Simulation summary

[DFT-PBE] Li₂ZnSnO₄ [C2/m], Mg at the Li position (MgLi), 12.5% Mg: calculated max. energy gap near EF = 1.783 eV, calculated ε(lowest unoccupied) − ε(highest occupied) = 0.000 eV
[DFT-PBEsol] MgCd₂Te₃ [P3m1], Cl at the Te position (ClTe) (next to 4 Cd), 1 in 12 (remark: doubtful): calculated max. energy gap near EF = 0.604 eV
[DFT-PBE] Mg4S2SeTe [P3m1]: calculated max. energy gap near EF = 1.327 eV, calculated ε(lowest unoccupied) − ε(highest occupied) = 1.327 eV
[PBEsol+U] Ti2CO2 [I-4m2], As substituting for C, 1 in 5: calculated max. energy gap near EF = 0.922 eV, calculated ε(lowest unoccupied) − ε(highest occupied) = 0.000 eV
[HSE03] Y₂ZnS₄ [Fd-3m], neutral S vacancy defect (VS), 28-atom cell: calculated max. energy gap near EF = 1.347 eV, calculated ε(lowest unoccupied) − ε(highest occupied) = 1.347 eV
[DFT (LDA)] AlCl3, neutral Al-on-Cl antisite in a sheet, 32-atom cell: calculated max. energy gap near EF = 2.188 eV, calculated ε(lowest unoccupied) − ε(highest occupied) = 1.693 eV
[DFT-PBE] AlB₂N₃ [Imm2], C at the N position (CN) (4-fold site), 1 in 15: calculated max. energy gap near EF = 1.579 eV, calculated ε(lowest unoccupied) − ε(highest occupied) = 0.617 eV
[DFT (LDA)] ordered Ge₀.₅Si₂.₅N₄ [Pm], O at the N position (ON) (site 1 of 8), 12.5% O: calculated max. energy gap near EF = 1.539 eV, calculated ε(lowest unoccupied) − ε(highest occupied) = 0.346 eV